Calculated properties

| formula | symmetry | system | method | remark | isotropic hyperfine parameter a for ²⁷Al [MHz] | axial part b of the aluminum-27 hyperfine interaction (A∥ = A_iso + 2b) [MHz] |
|---|---|---|---|---|---|---|
| α-Al2O3 | R-3c | Ir dopant on an Al site, charge -1, spin 1/2, about C1 symmetry, nucleus: Al with 6 O at 1.82 to 2.03 Å, 2.75 Å from the atom with the most spin | r2SCAN on HSE06 geometries | the isotropic part lacks core polarization | -5.57 | 0.77 |
| AlN | - | Ti dopant on an Al site neighboring a S dopant on a N site, charge 0, spin 1, about C3v symmetry, nucleus: Al with 3 N at 1.85 to 1.87 Å and 1 S at 2.20 Å, 3.76 Å from the atom with the most spin, mean of 3 alike | HSE06 | the isotropic part lacks core polarization | 11.0 | 1.08 |